DFT results

Q: What does DFT-PBEsol give for a neutral N-on-As antisite in Ga3AlN2As2 [Cmm2] (32-atom cell, from the pure elements)?
A: The defect formation energy is -1.03 eV.

Q: What does DFT-PBE give for neutral Ti on the Li site (Ti_Li) in spinel LiTi₂S₄ (28-atom cell, from the pure elements) (remark: doubtful: it includes the strain energy of another functional's geometry)?
A: The defect formation energy is 0.90 eV.

Q: What does MACE-MPA-0+D3(BJ) (machine-learned potential) give for a neutral O monovacancy (V_O) (next to 1 Hf and 2 Zr) in HfZrO₄ [I4̄m2, #119] (30-atom cell, from the pure elements)?
A: The defect formation energy is 6.18 eV.

Q: What does SevenNet-l3i5 (machine-learned potential) give for a neutral S monovacancy (V_S) (site 3 of 6) in CdZn₅S₆ [P3m1, #156] (36-atom cell, from the pure elements)?
A: The defect formation energy is 3.40 eV.

Q: What does DFT-PBE give for a neutral Mo monovacancy (V_Mo) (site 2 of 2) in Mo₃CrN₄ [P6̄m2, #187] (32-atom cell, from the pure elements) (remark: doubtful)?
A: The defect formation energy is 0.36 eV.

Q: What does DFT-PBEsol give for a neutral P interstitial (Pᵢ) in CsMn₂P₂ [I4/mmm, #139] (25-atom cell, from the pure elements) (remark: doubtful: the run may have ended in a false, metastable or unconverged electronic or spin state)?
A: The defect formation energy is 0.96 eV.

Q: What does PET-OMAD-S+D3(BJ) (machine-learned potential) give for a neutral Te monovacancy (V_Te) (site 2 of 5) in BiSb₃SeTe₅ [Cm, #8] (30-atom cell, from the pure elements)?
A: The defect formation energy is 1.54 eV.

Task: estimate the DFT-PBE result for a neutral P vacancy in Al4AsSb2P [Pm] (32-atom cell, from the pure elements).
Answer: defect formation energy 3.49 eV

Task: estimate the DFT-PBEsol result for neutral Se on the Ni site (Se_Ni) in LiAlNi₄Se₈ [I4̄m2, #119] (28-atom cell, from the pure elements).
Answer: defect formation energy 1.54 eV

Q: What does DFT (LDA) give for a neutral S monovacancy (V_S) in Y₂ZnS₄ thiospinel (28-atom cell, from the pure elements) (remark: doubtful: it includes the strain energy of another functional's geometry)?
A: The defect formation energy is 4.23 eV.

Q: What does PET-OMAD-S (machine-learned potential) give for a neutral Ti monovacancy (V_Ti) in HfTiB₄ [P6/mmm, #191] (24-atom cell, from the pure elements)?
A: The defect formation energy is 5.32 eV.

Task: estimate the DFT-PBE result for neutral Ge on the Si site (Ge_Si) (next to 4 Si) in GeSi₃ [P4̄m2, #115] (32-atom cell, Ge-rich) (remark: doubtful: it includes the strain energy of another functional's geometry).
Answer: defect formation energy 0.11 eV

Q: What does PET-OMAD-S (machine-learned potential) give for neutral Se on the Mo site (Se_Mo) in TaMoSe₄ [P6̄m2, #187] (24-atom cell, from the pure elements) (remark: doubtful: it includes the strain energy of another functional's geometry)?
A: The defect formation energy is 4.25 eV.

Task: estimate the DFT (LDA) result for a neutral Zn monovacancy (V_Zn) in Mg₃Zn₂O₅ [R3̄m, #166] (40-atom cell, from the pure elements) (remark: doubtful: it includes the strain energy of another functional's geometry).
Answer: defect formation energy 6.44 eV

Q: What does DFT (r2SCAN) give for a neutral Si monovacancy (V_Si) in rutile-type SiO₂ (48-atom cell, Si-rich) (remark: doubtful)?
A: The defect formation energy is 15.41 eV.

Task: estimate the rSCAN result for a neutral S monovacancy (V_S) (site 3 of 3) in La₃AgGeS₇ [P6₃, #173] (24-atom cell, from the pure elements) (remark: doubtful: it includes the strain energy of another functional's geometry).
Answer: defect formation energy 1.98 eV

Task: estimate the DFT-PBE result for neutral Al on the Ge site (Al_Ge) in LaAlGe [I4₁md, #109] (30-atom cell, from the pure elements).
Answer: defect formation energy 0.59 eV

Task: estimate the DFT-PBEsol result for a neutral Mo monovacancy (V_Mo) in C15 ZrMo₂ [Fd3̄m, #227] (24-atom cell, Mo-rich).
Answer: defect formation energy 3.47 eV

Task: estimate the DFT-PBE result for a neutral Ba vacancy in Li4BaP2 [I41/amd] (28-atom cell, from the pure elements) (remark: doubtful: it includes the strain energy of another functional's geometry).
Answer: defect formation energy 4.75 eV

Q: What does DFT (r2SCAN) give for neutral vanadium on the Zr site in C15 ZrV₂ (24-atom cell, V-rich)?
A: The defect formation energy is 0.57 eV.

Task: estimate the DFT-PBEsol result for a neutral N vacancy (site 1 of 5) in Al2B3N5 [Cm] (30-atom cell, from the pure elements) (remark: doubtful).
Answer: defect formation energy 5.41 eV

Task: estimate the r²SCAN+D3(BJ) result for a neutral Hf-on-Ti antisite in HfTiSe2Te2 [P3m1] (24-atom cell, from the pure elements).
Answer: defect formation energy -0.58 eV

Task: estimate the DFT-PBE result for a neutral Mg-on-Cd antisite in MgCdS2 [P3m1] (36-atom cell, from the pure elements).
Answer: defect formation energy -1.61 eV

Q: What does DFT (r2SCAN) give for a neutral O monovacancy (V_O) (site 1 of 4) in Ti₂GeSiO₈ [C2, #5] (24-atom cell, from the pure elements)?
A: The defect formation energy is 3.87 eV.